DFT results

Crystal	Symmetry	Case	Method	Remark	Calculated Eg [eV]
scheelite strontium tungstate	-	+1.6% [110] uniaxial strain, lateral dimensions fixed	AM05	-	4.4
MgAuSb (magnesium gold antimonide)	F-43m	with the lattice vectors of MgPtSb	hybrid DFT (HSE06)	-	0.0
Lu2PbBr2 (lutetium lead bromide)	R-3m	with the lattice vectors of Lu2PbCl2	HSE06+D3(BJ)	-	0.0
Rb2PtP2 (rubidium platinum phosphide)	Cmcm	with the lattice vectors of Cs2PtP2	hybrid DFT (HSE06)	-	1.7
BeZnI2Br2	C2	-	HISS+SOC	-	5.0
Na2TiCrSe4 (sodium titanium chromium selenide)	P2/m	-	hybrid DFT (HSE06)	doubtful	1.1
HSbS2	C2/m	-	DD-PBE0+SOC	-	1.9
ScInAl2N4	R3m	+0.5% biaxial strain in the (0001) plane	revTPSS	-	1.6
BaAuInGe2 (barium gold indium germanide)	I-4m2	with the lattice vectors of BaAuAgGe2	hybrid DFT (HSE06)	-	0.0
In2Ga2P3As	Cmm2	with the lattice vectors of In2Ga2P3Sb	mBJ	-	1.2
MgCdZnO3 (magnesium cadmium zinc oxide)	P3m1	(0001) plane strained biaxially by -0.5%	hybrid DFT (HSE06)	-	1.9
Si7C	I-42m	under 5 GPa pressure	sX-LDA	-	0.6
AlB2N3	Cm	-3% [100] uniaxial strain, lateral dimensions fixed	PBE0	-	4.7
CdInPSe	R3m	-	DFT (r2SCAN)	-	0.9
Rb2LiRhF6	Fm-3m	-	DFT (PBEsol)	-	1.9
intermetallic PtPdAl2	Fm-3m	-	DFT (PBEsol)	-	0.0